Ag$_2$ZnIn$_2$Se$_4$S in Cm, monoclinic was studied in PBEsol, where its mass per unit volume equals 5.595 g/cc, its average nearest-neighbor distance ⟨d$_{NN}$⟩ equals 2.480 Å, its a-axis length equals 21.51 Å, its length of lattice vector b equals 4.144 Å, its lattice constant c equals 5.945 Å and its cell angle beta (conventional cell) equals 105.9 °.
MgHg2S3 in Immm was studied in r2SCAN, where its mass per unit volume equals 7.165 g/cc, its average nearest-neighbor distance ⟨d$_{NN}$⟩ equals 2.661 Å, its a-axis length equals 3.867 Å, its length of lattice vector b equals 5.334 Å, its lattice constant c equals 11.72 Å and its ⟨d$_{NN}$⟩ (Hg site, 6-fold coordination) equals 2.756 Å.
La$_2$Au$_3$Sb in Pmm2, orthorhombic was studied in r2SCAN, where its mass per unit volume equals 10.63 g/cc, its average nearest-neighbor distance ⟨d$_{NN}$⟩ equals 2.917 Å, its a-axis length equals 4.004 Å, its length of lattice vector b equals 4.606 Å, its lattice constant c equals 8.386 Å and its ⟨d$_{NN}$⟩ (Sb site, 3-fold coordination) equals 2.744 Å.
Sc3RhGa2 in P4/mmm was studied in r2SCAN, where its mass per unit volume equals 5.815 g/cc, its average nearest-neighbor distance ⟨d$_{NN}$⟩ equals 2.842 Å, its a-axis length equals 3.313 Å, its lattice constant c equals 9.818 Å and its ⟨d$_{NN}$⟩ (Rh site, 8-fold coordination) equals 2.801 Å.
Sc6InGa2S3 in C2/m was studied in r2SCAN, where its mass per unit volume equals 4.344 g/cc, its average nearest-neighbor distance ⟨d$_{NN}$⟩ equals 2.634 Å, its a-axis length equals 6.188 Å, its length of lattice vector b equals 10.73 Å, its lattice constant c equals 7.437 Å and its cell angle beta (conventional cell) equals 106.2 °.
Within r2SCAN, zinc-blende SiGe in F$\bar{4}$3m, cubic (biaxially strained by -1.2% in the (110) plane) is found to have a mass per unit volume of 4.001 g/cc, an average nearest-neighbor distance ⟨d$_{NN}$⟩ of 2.379 Å, a shortest bond length from Ge to its first coordination sphere of 2.379 Å, a distance from Ge to its farthest first-shell neighbor of 2.393 Å and a strain perpendicular to the (110) plane of 0.543 %.
Within r2SCAN, Cs$_3$AgAuCl$_2$Br$_3$ in I4mm, tetragonal is found to have a mass per unit volume of 4.498 g/cc, an average nearest-neighbor distance ⟨d$_{NN}$⟩ of 3.029 Å, an a-axis length of 5.118 Å, a lattice constant c of 28.59 Å, a mean nearest-neighbour (NN) distance of silver for a coordination number of 5 of 2.697 Å and a mean nearest-neighbour (NN) distance of gold for a coordination number of 5 of 2.748 Å.
Within r2SCAN, Hf$_2$CuC in P6$_3$/mmc, hexagonal is found to have a mass per unit volume of 11.71 g/cc, an average nearest-neighbor distance ⟨d$_{NN}$⟩ of 2.408 Å, an a-axis length of 3.256 Å, a lattice constant c of 13.36 Å and a ⟨d$_{NN}$⟩ (Hf site, 3-fold coordination) of 2.285 Å.
PtAl$_3$ in P6$_3$/mmc, hexagonal was studied in r2SCAN, where its mass per unit volume equals 7.271 g/cc, its average nearest-neighbor distance ⟨d$_{NN}$⟩ equals 2.510 Å, its a-axis length equals 4.370 Å, its lattice constant c equals 7.623 Å and its ⟨d$_{NN}$⟩ (Pt site, 11-fold coordination) equals 2.693 Å.
Within r2SCAN, CaGeSe$_2$ in R$\bar{3}$m, rhombohedral is found to have a mass per unit volume of 4.573 g/cc, an average nearest-neighbor distance ⟨d$_{NN}$⟩ of 2.888 Å and a mean nearest-neighbour (NN) distance of selenium for a coordination number of 6 of 2.908 Å.
LaYPdCu in Amm2 was studied in r2SCAN, where its mass per unit volume equals 6.961 g/cc, its average nearest-neighbor distance ⟨d$_{NN}$⟩ equals 2.894 Å, its a-axis length equals 4.620 Å, its length of lattice vector b equals 3.862 Å, its lattice constant c equals 10.64 Å and its ⟨d$_{NN}$⟩ (Cu site, 9-fold coordination) equals 2.999 Å.
MoAu$_3$Zn$_2$ in P4/mmm, tetragonal was studied in r2SCAN, where its mass per unit volume equals 14.34 g/cc, its average nearest-neighbor distance ⟨d$_{NN}$⟩ equals 2.764 Å, its a-axis length equals 2.882 Å, its lattice constant c equals 11.40 Å and its ⟨d$_{NN}$⟩ (Au site, 12-fold coordination) equals 2.819 Å.
InGaSbAs in P4/nmm, tetragonal was studied in r2SCAN, where its mass per unit volume equals 6.618 g/cc, its average nearest-neighbor distance ⟨d$_{NN}$⟩ equals 2.764 Å, its a-axis length equals 5.658 Å, its lattice constant c equals 5.975 Å, its mean nearest-neighbour (NN) distance of antimony for a coordination number of 5 equals 2.810 Å and its mean nearest-neighbour (NN) distance of arsenic for a coordination number of 5 equals 2.859 Å.
Sr$_2$Ni$_4$Si$_3$Ge in Amm2, orthorhombic was studied in r2SCAN, where its mass per unit volume equals 5.532 g/cc, its average nearest-neighbor distance ⟨d$_{NN}$⟩ equals 2.481 Å, its a-axis length equals 5.779 Å, its length of lattice vector b equals 5.775 Å, its lattice constant c equals 10.20 Å and its mean nearest-neighbour (NN) distance of silicon for a coordination number of 4 equals 2.286 Å.
Within r2SCAN, Zr$_6$CN$_5$ in P$\bar{3}$m1, trigonal is found to have a mass per unit volume of 7.119 g/cc, an average nearest-neighbor distance ⟨d$_{NN}$⟩ of 2.295 Å, an a-axis length of 3.261 Å, a lattice constant c of 15.94 Å and a ⟨d$_{NN}$⟩ (Zr site, 6-fold coordination) of 2.304 Å.
CsGaCdBr$_6$ in P312, trigonal was studied in HSE06, where its mass per unit volume equals 3.835 g/cc, its average nearest-neighbor distance ⟨d$_{NN}$⟩ equals 2.703 Å, its a-axis length equals 6.959 Å, its lattice constant c equals 8.203 Å and its ⟨d$_{NN}$⟩ (Ga site, 6-fold coordination) equals 2.555 Å.
Within r²SCAN+D3(BJ), Bi4SeTe5 in C2/m is found to have a mass per unit volume of 7.582 g/cc, an average nearest-neighbor distance ⟨d$_{NN}$⟩ of 3.070 Å, an a-axis length of 20.96 Å, a length of lattice vector b of 4.346 Å, a lattice constant c of 7.522 Å and a cell angle beta (conventional cell) of 96.89 °.
Within r2SCAN, AlGa$_4$As$_5$ in R3m, rhombohedral is found to have a mass per unit volume of 4.961 g/cc, an average nearest-neighbor distance ⟨d$_{NN}$⟩ of 2.454 Å, an a-axis length of 4.009 Å, a lattice constant c of 49.09 Å and a ⟨d$_{NN}$⟩ (Al site, 4-fold coordination) of 2.454 Å.
Within r2SCAN, CrAgSe$_4$ in P2/m, monoclinic is found to have a mass per unit volume of 5.838 g/cc, an average nearest-neighbor distance ⟨d$_{NN}$⟩ of 2.481 Å, an a-axis length of 5.066 Å, a length of lattice vector b of 3.742 Å, a lattice constant c of 7.148 Å and a cell angle beta (conventional cell) of 93.04 °.
Within r²SCAN+rVV10, MnZnS$_2$ in P$\bar{4}$m2, tetragonal is found to have a mass per unit volume of 3.880 g/cc, an average nearest-neighbor distance ⟨d$_{NN}$⟩ of 2.400 Å, an a-axis length of 4.107 Å, a lattice constant c of 4.679 Å and a ⟨d$_{NN}$⟩ (S site, 4-fold coordination) of 2.400 Å.
Within r2SCAN, W$_4$Rh in I4/m, tetragonal is found to have a mass per unit volume of 17.84 g/cc, an average nearest-neighbor distance ⟨d$_{NN}$⟩ of 2.705 Å, an a-axis length of 6.996 Å, a lattice constant c of 3.188 Å and a ⟨d$_{NN}$⟩ (Rh site, 14-fold coordination) of 2.915 Å.
Within r2SCAN, Y$_3$ZnIn$_2$Al$_3$ in P$\bar{6}$2m, hexagonal is found to have a mass per unit volume of 5.339 g/cc, an average nearest-neighbor distance ⟨d$_{NN}$⟩ of 2.823 Å, an a-axis length of 7.283 Å, a lattice constant c of 4.351 Å and a ⟨d$_{NN}$⟩ (Zn site, 9-fold coordination) of 2.797 Å.
Within HSE06, Sr$_2$HfS$_4$ in I4/mmm, tetragonal is found to have a mass per unit volume of 4.451 g/cc, an average nearest-neighbor distance ⟨d$_{NN}$⟩ of 2.591 Å, an a-axis length of 4.885 Å, a lattice constant c of 15.07 Å and a ⟨d$_{NN}$⟩ (Sr site, 9-fold coordination) of 3.306 Å.
Zr3Se2 in I4/mmm was studied in r²SCAN+rVV10, where its mass per unit volume equals 6.613 g/cc, its average nearest-neighbor distance ⟨d$_{NN}$⟩ equals 2.755 Å, its a-axis length equals 3.625 Å, its lattice constant c equals 16.50 Å and its mean radius of the first coordination shell around the zirconium site equals 3.011 Å.